We ran HSE06 at r²SCAN's lattice on a defect pair of a N vacancy and an O atom occupying a N lattice site (V_N–O_N) in beta-Si3N4 (charge 0, C1 but nearly Cs symmetry, atom: the defect's O, with 2 Si as neighbours) and found that its Einstein frequency along the stiffest axis (all other atoms fixed) is 833 1/cm.

When the reaction CH3CHCH* → CH3CCH* + H* on Mo(111) is calculated with harmonic transition-state theory on optB88-vdW//rev-vdW-DF2 (remark: the same calculation in rev-vdW-DF2 missed its lab check on barriers), the log10 kf(200 °C) in s⁻¹ is 8.7, the log10 kf(300 °C) in s⁻¹ is 9.5, the log10 kf(400 °C) in s⁻¹ is 10.1 and the log10 of the site-normalized backward rate constant in s⁻¹ at unit coverages, 300 °C is 3.9.

We ran LAK + Boltzmann transport with a constant mean free path on B19 Mg0.5Cd0.5 (r2SCAN structure, axes b < a < c) (remark: the same calculation in r2SCAN missed its lab check) and found that its apparent carrier concentration from the magnitude of the mean Hall coefficient at 295 K is 3.27 ×10²² cm⁻³ and its μ_Hall/ℓ (T = 295 K, MFP ℓ in nm) is 1.43 cm2/V·s.

When the reaction Ru(PhEt)(chd)(g) + 5 CH3CH(CH3)OH(g) → Ru(s) + 5 CH3C(CH3)O(g) + 7 C2H4(g) (PhEt: ethylbenzene, chd: 1,3-cyclohexadiene) is calculated with CCSD(T) with measured sublimation enthalpies, the 298 K reaction enthalpy is 4.85 eV.

When an O atom (bonded to 3 In; 1.77 Å from the defect) at interstitial H (charge -1; as a hydroxyl; nearest metals Ga at 2.4 Å, In at 2.5 Å, In at 2.8 Å, In at 3.2 Å and Zn at 3.3 Å) in amorphous InGaZnO4 generated with a cooling rate of 3 K/ps is calculated with HSE06 on r²SCAN geometries (remark: such values missed their lab check; a learned potential made the glass; it may ionize in a larger cell; metals trap two of the electrons, and in HSE06 such forms are almost never as stable as charge +1; includes a lasting rearrangement of the glass; the sign means little, as η is near 1), the oxygen-17 quadrupolar coupling C_Q is 4.46 MHz.

When a defect pair of interstitial N and substitutional Sb (N_i–Sb_Si) in c-Si (charge +1, spin 1/2, about Cs symmetry, nucleus: Si with 4 Si at 2.33 to 2.36 Å, 3.72 Å from the atom with the most spin, mean of 2 alike) is calculated with DD-PBE0 on HSE06 geometries (remark: sensitive to the k-mesh; the isotropic part lacks core polarization), the A_iso(²⁹Si) is -20.8 MHz and the b(²⁹Si) (A∥ = a + 2b) is -3.63 MHz.

We ran r²SCAN + a Boltzmann size-effect model on the palladium boride Pd2B (#58) ((110) top surface, current in that plane and perpendicular to [001], single crystal with fully diffuse surfaces) (remark: not checked against measurements; its bulk resistivity comes from a calculation that missed its lab check) and found that its resistivity at 295 K for a film thickness of 5 nm is 16.6 uOhm cm, its resistivity at 295 K for a film thickness of 10 nm is 12.7 uOhm cm and its resistivity at 295 K for a film thickness of 20 nm is 10.7 uOhm cm.

When wurtzite Al0.75Sc0.25N with Ga on 25% of the cation sites (stress-free, one quasi-random Al24Sc12Ga12N48 cell) is calculated with DFT (LDA), the static dielectric constant perpendicular to c at fixed strain is 9.83 and the static k value along c at fixed strain is 12.45.

We ran DFT-PBEsol on Sr-site-substituted SrHfO3 in the perovskite structure (4 Ca per 8 f.u.) (one quasi-random cell, stress-free, space group Pm, pseudocubic axes a ≤ b ≤ c) (remark: not checked against measurements; the perovskite cell's tilts and polarity may come from its cation order; includes local shifts around the defects) and found that its mean Hf polar displacement along the a axis is 0.000 Å, its polar displacement parallel to b averaged over hafnium sites is 0.006 Å and its mean Hf polar displacement ⟨uc⟩ is 0.007 Å.

We ran DFT-HSE06 on Cl on C's site in C (Fd-3m) (remark: a charge may not be stable) and found that its lowest stable defect charge state is -2 e.

When the Al-terminated θ-CuAl2(110) / 4 atomic planes of bcc W(110) / Al-terminated θ-CuAl2(110) junction (listed from the bottom up, matched at 4:11:4 surface cells, strained by up to 3%, each crystal's close-packed rows turned from the last one's by 14° then 14°) is calculated with DFT-r2SCAN (remark: an idealized interface; a lower structure may exist), the interlayer spacing (between the W and the upper CuAl2) is 2.15 Å, the shortest W–Al bond length across the W/top CuAl2 interface is 2.60 Å and the shortest W–Cu bond length across the W/top CuAl2 interface is 2.59 Å.

When an In atom (bonded to 5 O; to 6 O without the defect; 3.68 Å from the defect) at an O vacancy holding one H (charge -1; as H on metal; the missing O was bonded to 3 In and 1 Ga; nearest metals Ga at 2.3 Å, In at 2.3 Å, In at 2.4 Å, In at 2.5 Å and Zn at 3.1 Å) in amorphous In-Ga-Zn-O (In:Ga:Zn = 1:2:1) is calculated with DFT-r2SCAN (remark: not checked against measurements; a learned potential made the glass; it may ionize in a larger cell; metals trap two of the electrons, and in HSE06 such forms are almost never as stable as charge +1; includes a lasting rearrangement of the glass; without the cell's charged background, about 0.2 eV higher per unit of positive charge; with the core hole its sign may differ), the In 1s BE shift (initial state only) vs. mean In BE of the defect-free film is 0.22 eV and the initial-state contribution to the In 1s binding energy shift, referenced to the same atom with no defect present is -0.07 eV.